Simulation summary

Ba2MgSb2 in Cmc21 / r2SCAN with spin–orbit coupling / SOC-corrected r2SCAN band gap 0.87 eV
Sr2Ca3As4 in P21/c / r2SCAN with spin–orbit coupling / SOC-corrected r2SCAN band gap 0.70 eV
Rb3Ta(O2)4 in I-42m / r2SCAN with spin–orbit coupling / SOC-corrected r2SCAN band gap 3.92 eV
FrCl5 in C2/m / r2SCAN with spin–orbit coupling / SOC-corrected r2SCAN band gap 2.51 eV
Rb2Zn3PtF12 in R-3m / r2SCAN with spin–orbit coupling / SOC-corrected r2SCAN band gap 2.34 eV
SrGaSbO5 in C2/c / r2SCAN with spin–orbit coupling / SOC-corrected r2SCAN band gap 3.06 eV
Cs2IF in P4/nmm / r2SCAN with spin–orbit coupling / SOC-corrected r2SCAN band gap 4.42 eV
K2Pt(IO3)6 in R-3 / r2SCAN with spin–orbit coupling / SOC-corrected r2SCAN band gap 2.72 eV
C14H11Br2Cu2N5 in P-1 / r2SCAN with spin–orbit coupling / SOC-corrected r2SCAN band gap 0.50 eV
brannerite-type CdV2O6 in C2/m / r2SCAN with spin–orbit coupling / SOC-corrected r2SCAN band gap 2.56 eV
KScSe2 in R-3m / r2SCAN with spin–orbit coupling / SOC-corrected r2SCAN band gap 1.58 eV
NaCd2AlS4 in I-42m / r2SCAN with spin–orbit coupling / SOC-corrected r2SCAN band gap 2.48 eV
C7H12N6 in P-1 / r2SCAN with spin–orbit coupling / SOC-corrected r2SCAN band gap 2.65 eV
CsPbPSe4 in Pnma / r2SCAN with spin–orbit coupling / SOC-corrected r2SCAN band gap 1.79 eV; vs observed: band gap 2.08 eV (orthorhombic)
C20S2F14 in C2/m / r2SCAN with spin–orbit coupling / SOC-corrected r2SCAN band gap 2.10 eV
ordered Rb0.5K0.5I in R-3m / r2SCAN with spin–orbit coupling / SOC-corrected r2SCAN band gap 4.28 eV
SnP2H8Br6 in Fm-3m / r2SCAN with spin–orbit coupling / SOC-corrected r2SCAN band gap 1.62 eV
NaTl2PaBr8 in P2/m / r2SCAN with spin–orbit coupling / SOC-corrected r2SCAN band gap 0.89 eV
Cs3K3CaBr8 in R-3m / r2SCAN with spin–orbit coupling / SOC-corrected r2SCAN band gap 4.93 eV
Mg2GaPN4 in Pmn21 / r2SCAN with spin–orbit coupling / SOC-corrected r2SCAN band gap 3.13 eV
MgSO3 in R-3 / r2SCAN with spin–orbit coupling / SOC-corrected r2SCAN band gap 5.32 eV
LaZnInTe3 in Cmcm / r2SCAN with spin–orbit coupling / SOC-corrected r2SCAN band gap 1.23 eV
ordered CdTe0.75Se0.25 in R3m / r2SCAN with spin–orbit coupling / SOC-corrected r2SCAN band gap 0.56 eV
Ag2HgCl4 in I-4 / r2SCAN with spin–orbit coupling / SOC-corrected r2SCAN band gap 1.07 eV
Fr2CuAsCl6 in Fm-3m / r2SCAN with spin–orbit coupling / SOC-corrected r2SCAN band gap 0.66 eV
K2LiBP2O8 in P21/c / r2SCAN with spin–orbit coupling / SOC-corrected r2SCAN band gap 6.23 eV
C13H10N2O6 in P-1 / r2SCAN with spin–orbit coupling / SOC-corrected r2SCAN band gap 2.42 eV
RbAgAu2S2 in C2/m / r2SCAN with spin–orbit coupling / SOC-corrected r2SCAN band gap 1.60 eV
Np2O5Cl4 in P-1 / r2SCAN with spin–orbit coupling / SOC-corrected r2SCAN band gap 0.70 eV
Cs2MgI2Br2 in I4/mmm / r2SCAN with spin–orbit coupling / SOC-corrected r2SCAN band gap 3.53 eV
ordered Hf0.5Zr0.5NiSn in Pm / r2SCAN with spin–orbit coupling / SOC-corrected r2SCAN band gap 0.53 eV
TeSe3O in P1 / r2SCAN with spin–orbit coupling / SOC-corrected r2SCAN band gap 1.47 eV